{"compound": "freestanding HfO2 membrane with (111) faces and 5 cation layers, derived from the polar oIII polymorph (Pca2_1)", "system": "polar axis along c, under -3% biaxial strain, clean surfaces labeled by the as-cut polarization", "method": "one-shot HSE06 on r2SCAN+rVV10 orbitals and geometries", "remark": "not checked against measurements; the film left that phase as it relaxed, and what it became depends on the search", "surface excess energy per unit area, averaged over both sides and referenced to the equally strained crystal [J/m²]": 1.094, "energy relative to the unstrained bulk monoclinic (P21/c) phase [meV per cation]": 452.7}
{"compound": "freestanding Hf0.5Zr0.5O2 membrane with (111) faces and 5 cation layers, derived from the polar oIII polymorph (Pca2_1)", "system": "P ∥ c, alt. Hf/Zr planes, O swapped for 2 Cl on both sides, 1× per side per 45 Å²", "method": "one-shot HSE06 on r2SCAN+rVV10 orbitals and geometries", "remark": "not checked against measurements; includes the effect of the field from its faces' net charge; it may have no barrier to the lower form; only metastable", "excess energy normalised to surface area, averaged over both sides, taking the crystal and free HCl and H2O at 0 K as zero [J/m²]": 0.727, "ΔE vs. bulk m-phase (P21/c) and free HCl and H2O at 0 K [meV per cation]": 272.1, "substitution energy per O replaced with 2 Cl, relative to the clean slab, with HCl as reactant and H2O as by-product (negative if exothermic) [eV]": -1.610}
{"compound": "freestanding ZrO2 membrane with (001) faces and 6 cation layers, derived from the polar oIII polymorph (Pca2_1)", "system": "polar axis along c, under -3% biaxial strain, clean surfaces labeled by the as-cut polarization", "method": "r2SCAN+rVV10", "remark": "not checked against measurements; the film left that phase as it relaxed, and what it became depends on the search", "surface excess energy per unit area, averaged over both sides and referenced to the equally strained crystal [J/m²]": 1.553, "energy relative to the unstrained bulk monoclinic (P21/c) phase [meV per cation]": 534.2, "E_vac(P+ face) − E_vac(P− face) [eV]": 0.00}
{"compound": "free-standing wurtzite (P6_3mc) AlN(0001) slab with 2 cation layers", "system": "bare, faces named by its polarization as cut", "method": "HSE06 on r2SCAN+rVV10 geometries", "remark": "not checked against measurements; the film left that phase as it relaxed, and what it became depends on the search", "slab energy in excess of the bulk crystal divided by the total area of both surfaces [J/m²]": 1.333, "total energy minus that of bulk wurtzite (B4, P63mc) [meV per cation]": 693.0, "E_vac(P+ face) − E_vac(P− face) [eV]": 0.00}